Calculated properties

rhombohedral LN [R3c, rhombohedral], R3c symmetry prior to optimization by PBE -> energy difference ΔE with respect to the R-3 phase -17.69 meV per atom
cubic diamond (carbon) by PBE (remark: doubtful: it includes the strain energy of another functional's geometry) -> energy difference ΔE with respect to the R-3 phase -820.1 meV per atom
vanadium(III) oxyfluoride [Pnma, orthorhombic] by PBEsol (remark: doubtful: it includes the strain energy of another functional's geometry) -> energy difference ΔE with respect to the R-3 phase -30.25 meV per atom